Calculated properties

crystal & space group & case & functional & diffusion barrier for interstitial Cu [eV] \\
\hline
B$_{6}$HfTaTi & P6$_{3}$/mmc, hexagonal & ion: Cu, by: interstitial, directions: 1 & r²SCAN (on a learned potential's structures, which DFT didn't relax again where its forces were small, with any size correction from that potential's own relaxations) & 1.65 \\